Calculated properties

Y(0001) on YF3(001) (β-YF3 structure) by r²SCAN+rVV10 -> interfacial distance 1.98 Å
tetragonal VNi3(001) on top of orthorhombic Ni2Si(001) by r²SCAN+rVV10 -> ideal work of separation 4.72 J m⁻², smallest cross-interface atomic separation 2.29 Å, junction contact potential 0.24 eV